DFT results

Formula & Case & Theory & Remark & in-plane optical dielectric constant (perpendicular to c) & Electronic contribution-only relative permittivity ε_∞,33, 3 ∥ c \\
\hline
Ca/Zr co-substituted wurtzite GaN with cation-site fractions of 8.33% Ca and 8.33% Zr & (0001) film at 0% biaxial strain, one quasi-random Ga40Ca4Zr4N48 cell & PBEsol & the same calculation in r2SCAN+rVV10 missed its lab check & 6.26 & 6.46 \\
wurtzite GaN containing 8.33 at.% yttrium relative to total cations & (0001) film at -2% biaxial strain, one quasi-random Ga44Y4N48 cell & PBEsol & the same calculation in r2SCAN+rVV10 missed its lab check & 5.94 & 6.25 \\
Hf-substituted wurtzite AlN (cation-site fraction 6.25%) with compensating cation vacancies (cation-site fraction 2.08%) & (0001) film at -3% biaxial strain, one quasi-random Al44Hf3N48 cell & PBEsol & the same calculation in r2SCAN+rVV10 missed its lab check & 4.75 & 5.03 \\
Zr-substituted wurtzite Al0.75Sc0.25N (cation-site fraction 12.5%) with compensating cation vacancies (cation-site fraction 4.17%) & stress-free, one quasi-random Al28Sc12Zr6N48 cell & r2SCAN+rVV10 & this method missed its lab check & 5.30 & 5.56 \\
Na/Sc co-substituted wurtzite ZnO with cation-site fractions of 4.17% Na and 4.17% Sc & stress-free, one quasi-random Zn44Na2Sc2O48 cell & HSE06 & the same calculation in r2SCAN+rVV10 missed its lab check & 3.64 & 3.70 \\
Zr-substituted wurtzite GaN (cation-site fraction 6.25%) with compensating cation vacancies (cation-site fraction 2.08%) & stress-free, one quasi-random Ga44Zr3N48 cell & r2SCAN & the same calculation in r2SCAN+rVV10 missed its lab check & 5.56 & 5.71 \\
Ca/Ta co-substituted wurtzite AlN with cation-site fractions of 16.7% Ca and 8.33% Ta & stress-free, one quasi-random Al36Ca8Ta4N48 cell & PBEsol & the same calculation in r2SCAN+rVV10 missed its lab check & 5.26 & 5.47 \\
wurtzite-type GaN substituted with magnesium on 6.25% of the cation sites and compensating nitrogen vacancies on 2.08% of the nitrogen sites & stress-free, one quasi-random Ga45Mg3N47 cell & HSE06 & the same calculation in r2SCAN+rVV10 missed its lab check & 5.08 & 5.27 \\